Calculated properties

Task: estimate the r2SCAN+rVV10 result for the reaction Si-H* + Si(OEt)4 → Si-Si(OEt)3* + EtOH (ligand exchange on a hydrogen-ended surface) on H-covered Si(100)-(2×1) at 1 ML (one H per dimer atom) (surface supercell of 1.18 nm²) (remark: not checked against measurements; crowded by its periodic images; the saddle covers only part of the step).
Answer: Ea from the adsorbed state 2.03 eV, ΔE‡ measured from the infinitely separated reactants 1.48 eV, reverse barrier height with respect to the products in their adsorbed state 1.09 eV and effective energy barrier including the desorption step (largest climb from any state to any later state) 2.03 eV

Q: What does HSE06-D3(BJ)//r2SCAN+rVV10 give for the reaction SiCl4 → SiCl3* + Cl* (opening one of the surface's Si-O bonds) on dried amorphous SiO2, with strained, exposed Si and 1.4 free OH per nm² (1.45 nm² cell) (remark: r2SCAN+rVV10 missed its lab check on barriers; one patch of a glass that a learned potential made; the slab has a lower form)?
A: The activation barrier relative to the adsorbed state is 0.74 eV and the transition-state level, with the zero of energy at the separated reactants is 0.03 eV.